tetragonal Sc3HfCu2 (space group #123); r2SCAN meta-GGA; mean Bader basin volume (Sc) 12.4 Å³; mean Bader basin volume (Hf) 31.2 Å³; mean Bader basin volume (Cu) 22.9 Å³
cubic MnSO4 (space group #216); r²SCAN+U; mean Bader basin volume (Mn) 12.9 Å³; mean Bader basin volume (S) 3.4 Å³; mean Bader basin volume (O) 18.2 Å³
monoclinic BaRh2Bi2 (space group #11); r²SCAN+rVV10; mean Bader basin volume (Ba) 25.8 Å³; mean Bader basin volume (Rh) 22.6 Å³; mean Bader basin volume (Bi) 26.2 Å³
monoclinic Cs5Re3S7 (space group #8); r²SCAN+rVV10; mean Bader basin volume (Cs) 37.2 Å³; mean Bader basin volume (Re) 13.3 Å³; mean Bader basin volume (S) 30.0 Å³
Ta6WRu5 (space group Immm); r2SCAN meta-GGA; mean Bader basin volume (Ta) 13.6 Å³; mean Bader basin volume (W) 18.3 Å³; mean Bader basin volume (Ru) 18.1 Å³
trigonal SrAgAu2Al2 (space group #164); r2SCAN meta-GGA; mean Bader basin volume (Sr) 20.1 Å³; mean Bader basin volume (Ag) 18.8 Å³; mean Bader basin volume (Au) 33.7 Å³; mean Bader basin volume (Al) 10.4 Å³
orthorhombic YV2Co10 (space group #71); r2SCAN meta-GGA; mean Bader basin volume (Y) 13.8 Å³; mean Bader basin volume (V) 10.4 Å³; mean Bader basin volume (Co) 12.6 Å³
monoclinic Sr2CaTaO6 (space group #12); r2SCAN meta-GGA; mean Bader basin volume (Sr) 17.2 Å³; mean Bader basin volume (Ca) 11.1 Å³; mean Bader basin volume (Ta) 8.8 Å³; mean Bader basin volume (O) 15.0 Å³
tetragonal La2NiRh4Ge3 (space group #115); r2SCAN meta-GGA; mean Bader basin volume (La) 20.5 Å³; mean Bader basin volume (Ni) 13.6 Å³; mean Bader basin volume (Rh) 19.6 Å³; mean Bader basin volume (Ge) 16.2 Å³
rhombohedral Th2Fe17H3 (space group #166); r2SCAN meta-GGA; mean Bader basin volume (Th) 20.8 Å³; mean Bader basin volume (Fe) 12.8 Å³; mean Bader basin volume (H) 4.6 Å³
trigonal SrInAlF6 (space group #149); r2SCAN meta-GGA; mean Bader basin volume (Sr) 18.0 Å³; mean Bader basin volume (In) 31.6 Å³; mean Bader basin volume (Al) 3.0 Å³; mean Bader basin volume (F) 16.9 Å³
monoclinic C9H15NO3 (space group #4); r²SCAN+rVV10; mean Bader basin volume (C) 7.8 Å³; mean Bader basin volume (H) 6.4 Å³; mean Bader basin volume (O) 14.8 Å³; mean Bader basin volume (N) 15.8 Å³
tetragonal Ag2CuSbTe4 (space group #121); r²SCAN+rVV10; mean Bader basin volume (Ag) 24.7 Å³; mean Bader basin volume (Cu) 17.0 Å³; mean Bader basin volume (Sb) 30.4 Å³; mean Bader basin volume (Te) 37.2 Å³
cubic Sr4NiFe3O12 (space group #229); r²SCAN+U; mean Bader basin volume (Sr) 14.9 Å³; mean Bader basin volume (Ni) 7.4 Å³; mean Bader basin volume (Fe) 6.5 Å³; mean Bader basin volume (O) 11.6 Å³
orthorhombic Ag13Au3 (space group #38); r2SCAN meta-GGA; mean Bader basin volume (Ag) 16.8 Å³; mean Bader basin volume (Au) 19.7 Å³
KCu2(SO4)2(OH)2 (space group C2/m); r2SCAN meta-GGA; mean Bader basin volume (K) 18.4 Å³; mean Bader basin volume (Cu) 9.0 Å³; mean Bader basin volume (H) 2.2 Å³; mean Bader basin volume (S) 3.5 Å³; mean Bader basin volume (O) 14.6 Å³
beta-K2SO4; r2SCAN meta-GGA; mean Bader basin volume (K) 18.8 Å³; mean Bader basin volume (S) 3.5 Å³; mean Bader basin volume (O) 16.6 Å³
monoclinic BiInGeO5 (space group #15); r2SCAN meta-GGA; mean Bader basin volume (Bi) 18.3 Å³; mean Bader basin volume (In) 11.5 Å³; mean Bader basin volume (Ge) 8.0 Å³; mean Bader basin volume (O) 14.1 Å³
orthorhombic Mg2Pd2Sn (space group #71); r2SCAN meta-GGA; mean Bader basin volume (Mg) 6.5 Å³; mean Bader basin volume (Pd) 27.2 Å³; mean Bader basin volume (Sn) 26.0 Å³
hexagonal ScTi2B6 (space group #191); r2SCAN meta-GGA; mean Bader basin volume (Sc) 8.6 Å³; mean Bader basin volume (Ti) 8.7 Å³; mean Bader basin volume (B) 9.1 Å³
orthorhombic V6WAl (space group #38); r2SCAN meta-GGA; mean Bader basin volume (V) 12.5 Å³; mean Bader basin volume (W) 21.5 Å³; mean Bader basin volume (Al) 13.7 Å³
rhombohedral Ba2Pd2Ga (space group #166); r²SCAN+rVV10; mean Bader basin volume (Ba) 46.4 Å³; mean Bader basin volume (Pd) 24.1 Å³; mean Bader basin volume (Ga) 18.2 Å³
cubic BaLaMnH6 (space group #216); r2SCAN meta-GGA; mean Bader basin volume (Ba) 23.3 Å³; mean Bader basin volume (La) 22.1 Å³; mean Bader basin volume (Mn) 11.6 Å³; mean Bader basin volume (H) 8.7 Å³
orthorhombic LiPr4Ge4 (space group #62); r2SCAN meta-GGA; mean Bader basin volume (Li) 4.2 Å³; mean Bader basin volume (Pr) 23.7 Å³; mean Bader basin volume (Ge) 33.3 Å³
triclinic ordered Hf0.875Zr0.125O2 (space group #2); r2SCAN meta-GGA; mean Bader basin volume (Hf) 9.8 Å³; mean Bader basin volume (Zr) 9.9 Å³; mean Bader basin volume (O) 12.4 Å³
K3OsBr2F6 (space group C2/m); r2SCAN meta-GGA; mean Bader basin volume (K) 22.0 Å³; mean Bader basin volume (Os) 10.6 Å³; mean Bader basin volume (Br) 46.7 Å³; mean Bader basin volume (F) 17.1 Å³
monoclinic Sr3Ag2Si4 (space group #12); r2SCAN meta-GGA; mean Bader basin volume (Sr) 19.8 Å³; mean Bader basin volume (Ag) 26.7 Å³; mean Bader basin volume (Si) 26.7 Å³
hexagonal ZrSb (space group #194); r²SCAN+rVV10; mean Bader basin volume (Zr) 16.4 Å³; mean Bader basin volume (Sb) 34.2 Å³
rhombohedral Mg2Sc3TiS8 (space group #166); r2SCAN meta-GGA; mean Bader basin volume (Mg) 6.5 Å³; mean Bader basin volume (Sc) 10.0 Å³; mean Bader basin volume (Ti) 10.0 Å³; mean Bader basin volume (S) 30.5 Å³
T′-Eu2CuO4; r²SCAN+U; mean Bader basin volume (Eu) 14.6 Å³; mean Bader basin volume (Cu) 11.5 Å³; mean Bader basin volume (O) 12.4 Å³
Ge3Se2I2 (space group C2/m); r²SCAN+rVV10; mean Bader basin volume (Ge) 19.1 Å³; mean Bader basin volume (Se) 29.4 Å³; mean Bader basin volume (I) 42.1 Å³
monoclinic CuN4H12I4 (space group #12); r²SCAN+U+rVV10; mean Bader basin volume (Cu) 11.0 Å³; mean Bader basin volume (N) 15.4 Å³; mean Bader basin volume (H) 3.9 Å³; mean Bader basin volume (I) 48.6 Å³